{"compound": "monoclinic IrNiO4(001) surface", "space_group": "#13", "system": "5.0 Å thin film", "method": "DFT (PBEsol)", "DOS near EF (about ±0.2 eV) [states/eV per atom]": 0.566, "maximum site-projected spin moment [μ_B]": 0.000}
{"compound": "orthorhombic Ti3MoGa2(100) surface", "space_group": "#65", "system": "8.5 Å thin film", "method": "TM", "DOS near EF (about ±0.2 eV) [states/eV per atom]": 1.013}
{"compound": "CaGe2As2", "space_group": "R-3m", "method": "HSE06 hybrid DFT", "DOS near EF (about ±0.2 eV) [states/eV per atom]": 0.035}
{"compound": "tetragonal Ag3CuAl3(110) surface", "space_group": "#107", "system": "8.4 Å thin film", "method": "HISS", "DOS near EF (about ±0.2 eV) [states/eV per atom]": 0.226}
{"compound": "YIr2O6", "space_group": "P-31m", "system": "(11-20) surface, 7.8 Å film", "method": "MS-B86bl", "remark": "not the ground state", "DOS near EF (about ±0.2 eV) [states/eV per atom]": 0.322, "near-EF spin polarization [%]": -30.03}
{"compound": "monoclinic Co2Pt2Cu3(001) surface", "space_group": "#12", "system": "11.9 Å thin film", "method": "HSE06 hybrid DFT", "DOS near EF (about ±0.2 eV) [states/eV per atom]": 0.329, "near-EF spin polarization [%]": -22.50, "maximum site-projected spin moment [μ_B]": 2.390}
{"compound": "hexagonal InSn3", "space_group": "#194", "method": "HSE06 hybrid DFT", "DOS near EF (about ±0.2 eV) [states/eV per atom]": 0.467}
{"compound": "tetragonal SrCo2PAs(100) surface", "space_group": "#107", "system": "3.8 Å thin film", "method": "HSE06 hybrid DFT", "DOS near EF (about ±0.2 eV) [states/eV per atom]": 0.163, "maximum site-projected spin moment [μ_B]": 1.832}
{"compound": "tetragonal Fe5Pt3Pd2(101) surface", "space_group": "#123", "system": "10.6 Å thin film", "method": "MGGAC", "DOS near EF (about ±0.2 eV) [states/eV per atom]": 0.581, "near-EF spin polarization [%]": -50.38, "maximum site-projected spin moment [μ_B]": 3.362}
{"compound": "rhombohedral PtPd2Te3Se3", "space_group": "#146", "system": "2D sheet, 4-layer-thick film", "method": "r²SCAN+rVV10", "DOS near EF (about ±0.2 eV) [states/eV per atom]": 0.384}
{"compound": "hexagonal Mg6RhBi2", "space_group": "#189", "method": "DFT (PBEsol)", "remark": "doubtful", "DOS near EF (about ±0.2 eV) [states/eV per atom]": 0.278}
{"compound": "tetragonal CrCo5Ga4(101) surface", "space_group": "#123", "system": "8.3 Å thin film", "method": "optPBE-vdW", "DOS near EF (about ±0.2 eV) [states/eV per atom]": 0.805, "near-EF spin polarization [%]": 21.43, "maximum site-projected spin moment [μ_B]": 1.408}